Calculated properties

* the Σ99 (771)[1-10] symmetric tilt grain boundary in diamond-cubic Si: DFT (r2SCAN) (remark: a lower structure may exist; may depend on the cell's size) shortest Si–Si interatomic distance 2.28 Å
* 4H-SiC, Fe interstitial (Fe_i), 4H polytype, charge state 0, S = 1, approximate C_3v symmetry: PBEsol on HSE06 geometries integrated spin density summed over all C sites 0.56 electrons, integrated spin density summed over all Fe sites 1.30 electrons, integrated spin density summed over all Si sites 0.14 electrons
* intermediate complex in the ligand exchange TiCl4 + BH3 → TiHCl3 + BH2Cl in the gas phase, singlet spin state, old bonds retained alongside the new: ωB97M-V//ωB97X-D3(BJ) (remark: not checked against measurements) relative enthalpy ΔH at 298 K (isolated reactants taken as zero) -55.3 kJ mol⁻¹
* OH-terminated amorphous Ta2O5 (4.7 OH nm⁻²), reaction O-H* + Ru(chd)(CO)3 → O-Ru(CO)3(chd·H)* (Ru(chd)(CO)3 = tricarbonyl(1,3-cyclohexadiene)ruthenium), in-plane cell area 1.27 nm², pressure of the gas 10 Pa: transition-state theory on rev-vdW-DF2//r2SCAN+rVV10 (remark: this method missed its lab check on sticking probabilities; one patch of a glass that a learned potential made; other bonds change too; the product can fall back, so it assumes a further step that takes 1 s; the slab has a lower form; with estimated vibrations) log10(r_net / s⁻¹) per site at 150 °C, competing reactions neglected -10.5, log10(r_net / s⁻¹) per site at 250 °C, competing reactions neglected -11.5, log10(r_net / s⁻¹) per site at 350 °C, competing reactions neglected -12.2, log10(r_net / s⁻¹) per site at 450 °C, competing reactions neglected -12.7
* ZnO (P63mc) with I on 6.25% of the O sites (2.6×10²¹ cm⁻³), periodic array of neutral dopants, at the undoped r2SCAN lattice, no spin-orbit coupling: TASK on r2SCAN geometries (remark: the same calculation in HSE06 missed its lab check) theoretical energy gap change due to doping, between the band edges of host character -0.309 eV
* β-phase Ga2O3 (C2/m) at a doping level of 1.6×10²¹ cm⁻³ (Hf substituting for 4.17% of the Ga atoms), periodic array of neutral dopants, site beside 6 O, at the undoped r2SCAN lattice, site symmetry m: DFT (r2SCAN) (remark: not checked against measurements) lattice strain along a if the cell were freed 0.859 %, lattice strain along b if the cell were freed 0.698 %, lattice strain normal to a and b if the cell were freed 0.614 %, linear lattice strain per unit dopant concentration 4.56 Å^3, theoretical energy gap change attributable purely to doping-induced lattice strain -0.173 eV
* ScAl (Pm-3m), H migration by the interstitial mechanism: r2SCAN+rVV10 on rescaled r2SCAN geometries (remark: not checked against measurements) 3D migration energy barrier Em without zero-point correction 0.28 eV, energy barrier to diffusion in 3D with zero-point vibrational energy from r2SCAN 0.31 eV
* gas-phase reaction AlF2I → AlFI + F: RPBE//PBE0-D3(BJ) (remark: not checked against measurements) enthalpy change for the reaction at 298 K 597.2 kJ mol⁻¹
* AlH2F/Mo(110): r2SCAN+rVV10//rev-vdW-DF2 (remark: the same calculation in rev-vdW-DF2 missed its lab check; some starts fell apart, so it may be short-lived) energy of adsorption (negative = exothermic) -3.38 eV, ΔEf (vs. Al(s), HF(g), H2(g)) -3.71 eV
* MoF6/(2×2)-O/Ir(111) with a quarter monolayer of fcc-site O, 0.98 intact molecules per nm²: r2SCAN+rVV10 (remark: not checked against measurements; partly dissociated, with a bond stretched by over 18%; a bond of the surface opens) adsorption energy, defined as E(adsorbate/surface) − E(surface) − E(free adsorbate) -1.29 eV
* Mo(PF3)6(ads) → Mo(PF3)5(ads) + PF3(ads) on Si-terminated t-MoSi2(112): rev-vdW-DF2 d(Mo–P) at the transition state for the bond being cleaved 3.65 Å, imaginary frequency of the transition state (magnitude, rigid slab) 37 cm-1, Bader charge on the adsorbate in the transition state (net) -0.31 e, ZPE correction to Ea,fwd -0.05 eV
* (010)-oriented NiSi (Pnma axes, b shortest) with 3.5 bromine atoms per square nanometer adsorbed on its previously bare surface, 1.13 nm² surface cell: RPBE//r2SCAN+rVV10 (remark: a rebuilt layer, which a real surface needn't reach; the starting surface has a lower form) work function 4.94 eV, ΔWF vs. unmodified surface 0.39 eV